Simulation summary

Cu3AsS4 in I-42m, Fe substituting for Cu (site 1 of 2), 1 in 12
functional: r2SCAN+rVV10
density of states within about 0.4 eV of the Fermi energy: 0.232 states/eV per atom
spin polarization P close to the Fermi level: -7.44 %
net spin magnetisation per cell: 3.67 Bohr magnetons
maximum local spin moment: 3.232 Bohr magnetons

scandium oxide (Sc₃O) in R-3c
functional: DFT-r2SCAN
cell length a: 5.641 angstrom
cell length c: 15.48 angstrom
calculated density: 3.524 g cm⁻³
average distance from each atom to its closest neighbor: 2.243 angstrom
minimum interatomic distance: 2.243 angstrom

cadmium indium oxide (CdIn₂O₄) in I4₁/amd, Mg_Cd center, 1 in 4
functional: HISS
theoretical largest gap near EF: 3.811 eV
theoretical occupied-unoccupied gap: 3.811 eV

lanthanum zirconium niobium oxide (LaZr₂NbO₈) in I-4, Liᵢ× center, 24-atom cell, from the pure elements
functional: TPSS
remark: doubtful: it includes the strain energy of another functional's geometry
E_f: 0.29 eV

tantalum titanium silicide (TaTiSi₂), (11-20) slab, about 7 Å thick ({110} on the underlying cubic axes), with Al for the outermost Si
functional: DFT-PBEsol
density of states within about 0.2 eV of the Fermi energy: 0.916 states/eV per atom

chalcopyrite CdSiSb₂, vanadium substitutional on Si, 1 in 8
functional: DFT-HSE06
remark: doubtful
substitution energy E_sub: 0.53 eV

CsCuS in Cmcm, neutral Cu vacancy, 36-atom cell, from the pure elements
functional: DFT-PBEsol
E_f: 1.09 eV

C2 Hf3 Nb1 Si2(11-20) surface in P3m1, 8.0 Å film
functional: DFT-r2SCAN
average distance from each atom to its closest neighbor: 2.255 angstrom
film thickness (nucleus to nucleus): 6.579 angstrom
minimum interatomic distance: 2.052 angstrom

copper tin gallium oxide (CuSn₂GaO₄) in C2/m, Cu_Sn× center, 32-atom cell
functional: DFT-HSE06
remark: doubtful
theoretical largest gap near EF: 1.260 eV

platinum bismuth selenide (Pt₂BiSe₃) in R-3m, Pb_Bi center, 1 in 4
functional: rVV10
substitution energy E_sub: -0.36 eV

Ti-Pd-In compound Ti₂Pd₂In, (100) slab, about 11 Å thick (on the ordered crystal's own axes), with Pt for the outermost Pd
functional: DFT-HSE06
theoretical energy band gap: 0.00 eV

Ba-Mg-Ag compound Ba₄Mg₃Ag in P4/mmm, In_Mg center (14-fold site), 1 in 12
functional: DFT (LDA)
remark: doubtful: it includes the strain energy of another functional's geometry
substitution energy E_sub: -0.97 eV

NbIr8 in I4/mmm, (110) surface, 5.8 Å film
functional: DFT-PBEsol
theoretical energy band gap: 0.00 eV

calcium zinc oxide (Ca₂ZnO₃) in Cmc2₁
functional: EV93
remark: doubtful
hole eff. mass (directional harmonic avg.): 2.306 m₀

HfTaSe2Te2 in Cm, sheet, 3 layers
functional: HSE03
remark: doubtful
vacuum work function: 4.51 eV

yttrium rhodium aluminum germanide (Y₂RhAl₄Ge₂) in I4/mmm, (101) slab, 8.1 Å film
functional: mTASK
density of states within about 0.2 eV of the Fermi energy: 0.441 states/eV per atom

At4 Mg1 Sn1 in C2/m, freestanding sheet, 1 layer
functional: r2SCAN+rVV10
remark: doubtful: it includes the strain energy of another functional's geometry
formation energy per atom: -0.84 eV atom⁻¹

Ta2Co3Au2 in R-3m, (0001) surface, 13.3 Å film
functional: DFT (LDA)
density of states within about 0.2 eV of the Fermi energy: 0.921 states/eV per atom
spin polarization P close to the Fermi level: -3.79 %
maximum local spin moment: 0.335 Bohr magnetons

titanium vanadium oxide (TiVO₄) in I4₁md
functional: HISS
maximum local spin moment: 0.844 Bohr magnetons

CaB2S4 in Cc, neutral B vacancy (3-fold site), 42-atom cell
functional: DSH
remark: doubtful: the result may have an error that comes from the set-up or the analysis
maximum local spin moment: 0.305 Bohr magnetons

calcium scandium hafnium arsenide (Ca₃Sc₂HfAs₆) in C2/m, (010) slab, 11.8 Å film
functional: r2SCAN+SOC
electron affinity χ: 3.51 eV

Nb-Cr-Co compound Nb₂Cr₃Co in R-3m, Cr_Co× center, 24-atom cell
functional: DFT-PBEsol
density of states within about 0.4 eV of the Fermi energy: 1.266 states/eV per atom

magnesium bismuth oxide (MgBiO₃) in R3, Na_Mg center (site 2 of 2), 1 in 8
functional: DFT (LDA)
theoretical largest gap near EF: 0.676 eV
theoretical occupied-unoccupied gap: 0.073 eV

Hf-Ag-Au-In compound Hf₈AgAu₇In₈ in Fmm2, close pair
functional: MS-B86bl
theoretical largest gap near EF: 0.324 eV
theoretical occupied-unoccupied gap: 0.324 eV

MgNi2Si2 in I4/mmm, (100) surface, 11.4 Å film
functional: DFT-r2SCAN
surface energy per unit area: 1.49 J m-2

vanadium rhodium carbide (V₂RhC) in P6₃/mmc, (11-20) slab, 7.1 Å film
functional: DFT-HSE06
vacuum work function: 3.80 eV

Sc2AlNbO7 in Cm, neutral Nb-on-Sc antisite, 33-atom cell, from the pure elements
functional: r2SCAN+D3(BJ)-ATM
E_f: 4.56 eV

AgCuAl4 in P3m1, (11-20) surface, 8.5 Å film
functional: HISS
remark: doubtful: it includes the strain energy of another functional's geometry
surface energy per unit area: 1.07 J m-2

ordered Ba₀.₅Ca₁.₅CoNaN in Fmmm
functional: DFT-PBEsol
atomic volume: 20.2 A^3/atom

S4 Te1 Zr1, Sb_S center (next to 2 Te and 1 Zr) in a sheet, 1 in 48
functional: DFT-HSE06
remark: doubtful: the cells may differ in a second way, such as a distortion that only some of them made, so their differences needn't come from the stated change
theoretical largest gap near EF: 1.215 eV
theoretical occupied-unoccupied gap: 0.621 eV

MgTiRh4Zn2 in P4/mmm, Ga substituting for Zn (site 1 of 2), 1 in 8
functional: DFT-HSE06
substitution energy E_sub: -1.25 eV

barium gold oxide (BaAuO₂) in R-3m, (11-20) slab, 10.4 Å film
functional: optB86b-vdW
density of states within about 0.2 eV of the Fermi energy: 1.617 states/eV per atom